Task: estimate the r²SCAN result for orthorhombic Hf2CoB2 (space group Cmmm).
Answer: unscreened Drude plasma frequency ħω_p 4.25 eV, minimum Drude plasma frequency over polarization directions 3.32 eV, lowest volume plasmon energy Ep 20.17 eV, solar absorptivity of the opaque material 50 %, T_vis of a 10 nm film 31 % and spectral width of the indefinite-permittivity range 0.00 eV

Task: estimate the r²SCAN result for V2MnIr2CuAl2 (space group P-4m2).
Answer: magnetization M 0.00 μ_B/atom

Task: estimate the HSE result for tetragonal BaCu4VO(PO4)4 (space group P42_12).
Answer: calculated band gap Eg 3.36 eV

Q: What does r2SCAN+rVV10 give for C12H13NO3 (space group P21)?
A: The n-type DOS effective mass is 9.6 m_e, the conduction-band effective DOS at room temperature is 7.5e+20 per cm³, the energy separation between the two lowest conduction bands is 0.00 eV, the valence-band hole effective mass is 3.0 m_e, the hole DOS mass mdh is 11 m_e and the valence band effective density of states Nv at room temperature is 8.8e+20 per cm³.